- orthorhombic Ti3TaSi8 [C222]: DFT-PBE DOS within ~0.4 eV of EF 0.284 states/eV per atom
- orthorhombic Pb3ZrNb2O9 [Cmmm]: DFT-PBEsol DOS within ~0.4 eV of EF 0.317 states/eV per atom
- monoclinic Ta5TiC6 [C2/m]: DFT-PBEsol DOS within ~0.4 eV of EF 0.310 states/eV per atom
- C14 Laves phase ThMn2, shear strain of +3% between the [0001] and [1-100] directions: DFT-r2SCAN DOS within ~0.4 eV of EF 1.058 states/eV per atom, DOS spin polarization near EF -33.75 %, highest spin moment of any atom 3.629 Bohr magnetons, ΔE vs. the undeformed cell 1.954 meV/atom, shear component of the stress tensor 1.016 GPa
- wurtzite MnO, ferromagnetic configuration: DFT-PBEsol DOS within ~0.4 eV of EF 0.213 states/eV per atom, DOS spin polarization near EF 14.90 %, highest spin moment of any atom 4.409 Bohr magnetons; vs expt.: MnO (phase not stated): ordered moment 4.58 μB (for Mn, type-II antiferromagnetic phase)
- cubic MnFeCr4S8 [F-43m], -1% [110] uniaxial strain: DFT-PBEsol (remark: not the ground state; doubtful: the average over energy may be far from the value at the Fermi level itself, and can even change the other way) DOS within ~0.4 eV of EF 0.520 states/eV per atom, DOS spin polarization near EF -21.27 %
- trigonal WRe3Se2Te6 [P3m1]: rev-vdW-DF2 DOS within ~0.4 eV of EF 0.654 states/eV per atom, DOS spin polarization near EF 6.01 %
- V2HfMoO8 [Cmmm]: DFT-PBE DOS within ~0.4 eV of EF 0.477 states/eV per atom, DOS spin polarization near EF 86.78 %, highest spin moment of any atom 1.382 Bohr magnetons
- Mo3ReS8 [Pmm2], +1.6% biaxial strain in the (010) plane: DFT-r2SCAN DOS within ~0.4 eV of EF 0.311 states/eV per atom
- TiWSn4 [Fdd2]: revTPSS DOS within ~0.4 eV of EF 0.565 states/eV per atom
- hexagonal Nb2CrCo3 [P63/mmc]: DFT (LDA) DOS within ~0.4 eV of EF 1.233 states/eV per atom
- trigonal AlB2N3 [P3m1], 4 GPa: MS2 DOS within ~0.4 eV of EF 0.277 states/eV per atom
- BiTaC2 [P3m1]: PBE+D3(BJ) DOS within ~0.4 eV of EF 0.334 states/eV per atom
- orthorhombic AlB6N6P [Fmm2]: DFT (LDA) DOS within ~0.4 eV of EF 0.051 states/eV per atom
- trigonal ordered Ta0.375Nb0.625N [P3m1], (0001)-plane biaxial strain: -0.8%: DFT-PBEsol DOS within ~0.4 eV of EF 0.100 states/eV per atom, ΔE vs. the undeformed cell 3.577 meV/atom, mean in-plane stress (negative in compression) -6.540 GPa
- monoclinic RuCo4Si10 [C2/m], 2 GPa: DFT-PBE DOS within ~0.4 eV of EF 0.333 states/eV per atom
- LuPtBi [P-43m]: optB86b-vdW (remark: doubtful) DOS within ~0.4 eV of EF 0.557 states/eV per atom
- monoclinic CoSb2 [P21/c], +2.4% uniaxial strain along [100]: DFT (LDA) DOS within ~0.4 eV of EF 0.291 states/eV per atom
- Al3B3N4Sb2 [Amm2]: vdW-DF-cx DOS within ~0.4 eV of EF 0.222 states/eV per atom
- orthorhombic CoRh2Ni3Al6 [Pmm2]: DFT-PBEsol DOS within ~0.4 eV of EF 0.496 states/eV per atom, DOS spin polarization near EF -0.90 %, highest spin moment of any atom 0.353 Bohr magnetons
- orthorhombic TiRuO4 [Pmn21], -0.75% [001] uniaxial strain: DFT-PBEsol (remark: doubtful) DOS within ~0.4 eV of EF 0.428 states/eV per atom, DOS spin polarization near EF -5.10 %
- hexagonal CrNbVN3 [P-6]: revPBE DOS within ~0.4 eV of EF 0.358 states/eV per atom, DOS spin polarization near EF 53.26 %, highest spin moment of any atom 1.585 Bohr magnetons
- tetragonal Sr3Co2O5Cl2 [I4/mmm], +0.75% [110] uniaxial strain: PBE+D3(BJ) DOS within ~0.4 eV of EF 0.578 states/eV per atom, DOS spin polarization near EF -67.47 %, ΔE vs. the undeformed cell 0.468 meV/atom, axial stress under uniaxial loading (tensile positive) 1.210 GPa
- Mo3VS8 [Imm2], +1% uniaxial strain along [001]: GFN1-xTB (tight binding) (remark: doubtful: it relaxed to a cell whose proportions differ from the given one's by over 8%) DOS within ~0.4 eV of EF 0.466 states/eV per atom, ΔE vs. the undeformed cell 0.651 meV/atom, axial stress under uniaxial loading (tensile positive) 1.156 GPa
- cubic Hf4Co7Ge6 [Im-3m]: DFT-PBE DOS within ~0.4 eV of EF 0.477 states/eV per atom
- TiIr3O8 [P2/m]: DFT-PBEsol DOS within ~0.4 eV of EF 0.395 states/eV per atom
- trigonal V2WMoTe8 [P3m1], (0001)-plane biaxial strain: -1%: revTPSS DOS within ~0.4 eV of EF 0.318 states/eV per atom, DOS spin polarization near EF -19.32 %, highest spin moment of any atom 0.907 Bohr magnetons
- orthorhombic HfMoSi [Pnma], (001)-plane biaxial strain: +1.5%: DFT-PBEsol (remark: doubtful: the average over energy may be far from the value at the Fermi level itself, and can even change the other way) DOS within ~0.4 eV of EF 0.437 states/eV per atom
- Pt2NiAg2Cu7 [Pmmm], at 12 GPa: DFT-PBEsol (remark: doubtful: the average over energy may be far from the value at the Fermi level itself, and can even change the other way) DOS within ~0.4 eV of EF 0.446 states/eV per atom
- trigonal Pb2Si4CGe5 [P3m1], 4.5 GPa: DFT-r2SCAN DOS within ~0.4 eV of EF 0.324 states/eV per atom
- orthorhombic Co2Ni3Si10 [Immm], -3% [100] uniaxial strain: DFT-r2SCAN (remark: doubtful: the average over energy may be far from the value at the Fermi level itself, and can even change the other way) DOS within ~0.4 eV of EF 0.144 states/eV per atom
- orthorhombic HfZrNb2O8 [Pmm2]: DFT-PBEsol DOS within ~0.4 eV of EF 0.485 states/eV per atom